BEEF-vdW on rescaled rev-vdW-DF2 geometries gives substitutional Cu at the Al site 2.1 Å below the Al/Ni-terminated NiAl(110) surface (remark: the same calculation in rev-vdW-DF2 missed its lab check on pure metals) a substitution energy (Cu taken from solid Cu, Al returned to solid Al) of 1.24 eV and a segregation energy (from the like site 4.2 Å deep, negative if this site is favored) of 0.15 eV.
RPBE on rescaled rev-vdW-DF2 geometries gives substitutional P on one Al site 4.0 Å below the Al-terminated Al3Ta(110) surface (remark: the same calculation in rev-vdW-DF2 missed its lab check on pure metals) a substitution energy (P taken from gaseous PH3 minus 3/2 H2, Al returned to solid Al) of 0.67 eV.
PBEsol on r²SCAN geometries gives rhodium in place of an tantalum atom in amorphous Ta4N (mean of the per-site values) (remark: not checked against measurements; a learned potential made the glass) a substitution energy (against bulk Rh and bulk Ta) of -0.02 eV.
BEEF-vdW on rescaled rev-vdW-DF2 geometries predicts that Al in place of one Ni atom 0.5 Å below the Ni/Si-terminated NiSi(111) surface (axes b < a < c) (remark: the same calculation in rev-vdW-DF2 missed its lab check on pure metals) has a substitution energy (Al taken from solid Al, Ni returned to ferromagnetic solid Ni) of 0.37 eV and a segregation energy (from the like site 4.0 Å deep, negative if this site is favored) of -1.41 eV.
RPBE on r²SCAN geometries predicts that gold in place of an tantalum atom in amorphous TaC (mean of the per-site values) (remark: not checked against measurements; a learned potential made the glass) has a substitution energy (against bulk Au and bulk Ta) of 3.17 eV.
rev-vdW-DF2 predicts that Si in place of one Ti atom 4.2 Å below the Si-terminated C49-TiSi2(021) surface (axes a < c < b) (remark: this method missed its lab check on pure metals; the real surface would probably be partly covered by its own adatoms) has a substitution energy (Si taken from solid Si, Ti returned to solid Ti) of 4.45 eV.
DFT (r2SCAN) gives zirconium in place of an tungsten atom in amorphous W2N (mean of the per-site values) (remark: not checked against measurements; a learned potential made the glass) a substitution energy (against bulk Zr and bulk W) of -0.63 eV.
RPBE on rescaled rev-vdW-DF2 geometries gives Cl in place of one Si atom in the top plane of the Co/Si-terminated CoSi2(110) surface (Cl relaxes off the site) (remark: the same calculation in rev-vdW-DF2 missed its lab check on pure metals; metastable, as the impurity lies lower away from the site) a substitution energy (Cl taken from gaseous HCl minus ½ H2, Si returned to solid Si) of 0.63 eV and a segregation energy (from the like site 3.8 Å deep, negative if this site is favored) of -3.01 eV.
RPBE on rescaled rev-vdW-DF2 geometries predicts that substitutional Hf on one Si site 2.7 Å below the Si-terminated IrSi(011) surface (crystal axes b, a, c in order of increasing length) (remark: the same calculation in rev-vdW-DF2 missed its lab check on pure metals; a whole plane shifted sideways, so it may depend on the slab's size) has a substitution energy (Hf taken from solid Hf, Si returned to solid Si) of -0.19 eV.
DFT (r2SCAN) gives Si on Ta's site in amorphous TaC (mean over sites) (remark: not checked against measurements; a learned potential made the glass) a substitution energy (against bulk Si and bulk Ta) of 2.76 eV.
rev-vdW-DF2 gives Ni-terminated δ-Ni2Si(100) with O substituted for one Ni atom 0.7 Å below the surface (unit cell with b < a < c, O leaves the site during geometry optimization) (remark: this method missed its lab check on pure metals; the clean slab may be magnetic) a substitution energy (O taken from gaseous H2O minus H2, Ni returned to ferromagnetic solid Ni) of 0.64 eV.
RPBE on rescaled rev-vdW-DF2 geometries predicts that Ge_Mo in the outermost atomic layer of Mo(111) (remark: the same calculation in rev-vdW-DF2 missed its lab check on pure metals) has a substitution energy (Ge taken from solid Ge, Mo returned to solid Mo) of -1.62 eV and a segregation energy (from the like site 5.2 Å deep, negative if this site is favored) of -2.09 eV.